formula  space group  system  method  remark  E_surf [J m-2]
P(11-1) surface  C2/m  -  r2SCAN+rVV10  -  0.15
VOBr(001) surface  Pmmn  -  r2SCAN+rVV10  -  0.13
AgSbSe2(010) surface  Pnma  -  r2SCAN+rVV10  perhaps lowered by a distortion  0.36
GaCaP(210) surface  Pnma  -  r2SCAN+rVV10  -  0.90
NbSi  Cmcm  (101) surface  r2SCAN  -  1.44
Pb2CaBa3O8(111) surface  Pm  -  r2SCAN  -  0.61
Al3Ni2Gd(21-31) surface  P6/mmm  -  r2SCAN  -  1.74
SnTe5  P-3m1  (10-10) surface  r2SCAN+rVV10  perhaps lowered by a distortion  0.38
In7Ir2Y(105) surface  I4/mmm  -  r2SCAN+rVV10  -  1.17
GaIn3Bi2S9(101) surface  P2_1/m  -  r2SCAN+rVV10  -  0.38
GaIrV6(100) surface  Pm-3  -  r2SCAN  -  2.67
Ti6Si2B(21-31) surface  P-62m  -  r2SCAN  -  2.53
U2La3O10(101) surface  C2/m  -  r2SCAN  may be polar  0.98
InBi2Se4(0001) surface  R-3m  -  optB88-vdW  -  0.19
NbLaN2(102) surface  P4/nmm  -  r2SCAN  perhaps lowered by a distortion  0.97
Ir3Ti2Mg(01-12) surface  P-3m1  -  r2SCAN  -  1.91
baddeleyite-type NbON(11-1) surface  P2_1/c  -  r2SCAN  -  1.31
Nb3C(031) surface  Pmmn  -  r2SCAN  -  2.52
Pt17La27Ge(11-1) surface  P1  -  r2SCAN  -  0.81
InHgY(21-31) surface  P-62m  -  r2SCAN  -  0.98
GaNb4C2(131) surface  Cmcm  -  r2SCAN  -  2.40
Sr8P5F(001) surface  P1  -  r2SCAN+rVV10  -  0.72
Co2SbSe(10-11) surface  P-6m2  another termination  r2SCAN+rVV10  -  1.14
Al2InAs3(101) surface  Cc  -  r2SCAN  -  0.76